Calculated properties

(NH4)2CrCl6 (Fm-3m)
functional: r2SCAN+U+rVV10
net moment: 0.12 μB per atom